Calculated properties

When Ba₃Pt₂Sb₄ in C2/m is calculated with r2SCAN+rVV10, the plasma frequency is 1.82 eV, the rms Fermi velocity is 3.82 ×10⁵ m/s, the resistivity times mean free path is 61.5 ×10⁻¹⁶ Ω m², the lowest plasma frequency is 1.29 eV, the highest plasma frequency is 2.24 eV and the resistivity times mean free path along best axis is 44.2 ×10⁻¹⁶ Ω m². When TiMnPtGa in F-43m is calculated with DFT-r2SCAN, the plasma frequency is 2.08 eV, the rms Fermi velocity is 1.94 ×10⁵ m/s and the resistivity times mean free path is 23.8 ×10⁻¹⁶ Ω m².